Simulation summary

According to r²SCAN+U, Cd2VO3(PO4) [Cm] has a net magnetic moment of 0.00 μB per atom.
According to r²SCAN+U, Rb2MnBr6 [Fm-3m] has a density of 4.08 g/cm³ and an energy above competing phases of 34 meV/atom.
At the PBEsol+DMFT at 600 K, paramagnetic level, MnTcO3 [R-3] (double counting: following, kelvin: 600) shows a paramagnet's gap by DMFT of 1.6 eV, a paramagnet's largest lasting local moment along one axis by DMFT of 4.8 μB and a largest instantaneous local moment along one axis by DMFT of 4.82 μB.
According to r²SCANh, LiYSe2 [R-3m] has a formation energy of -2.01 eV per atom.
According to r²SCAN+rVV10, gold pentafluoride [C2/c] has a formation energy of -0.90 eV per atom.
At the DFT-r2SCAN level, MnFeNi2 [P4/mmm] shows a largest atomic moment of 3.64 μB, a magnetisation of 2.04 T and a size of the spin polarisation at Fermi level of 64 %.
According to DFT-PBE, BaMnCl6 [R-3] has a volume of 28.2 Å³ per atom.
At the DFT-r2SCAN level, Ti5VSb2 [P-4m2] shows a formation energy of -0.40 eV per atom.
At the r²SCAN+rVV10 level, glaserite-type Rb3LuV2O8 shows a computed band gap of 3.80 eV.
At the DFT-r2SCAN level, NiCd2 [P4/mmm] shows a formation energy of -0.01 eV per atom.
According to PBEsol, harmonic, TlScAlF7 [Pm] (element: Tl) has a lowest optical phonon at Γ (negative if imaginary) by PBEsol of 23 cm⁻¹, a highest phonon at Γ without the LO shift by PBEsol of 631 cm⁻¹, a lowest phonon among the waves that double the cell (negative if imaginary) by PBEsol of 14 cm⁻¹, a most imaginary phonon (negative, or 0 if there is none) by PBEsol of 0 cm⁻¹, a top of the phonon spectrum by PBEsol of 691 cm⁻¹ and a mean phonon frequency by PBEsol of 280 cm⁻¹.
At the r²SCAN+rVV10 level, K2Lu2GeSe5 [R3m] shows a formation energy of -1.61 eV per atom.